Calculated properties

K2 O3 Si1 (C2/m) (element: O) was studied in DFT-r2SCAN, where its average screening contribution to the O 1s shift equals 2.79 eV.